DFT results

formula & space group & theory & remark & volume [Å3/atom] \\
\hline
C7H6FN3O4S2 & P1, No. 1 & r2SCAN+D3(BJ) & doubtful: the cell isn't fully relaxed & 10.9 \\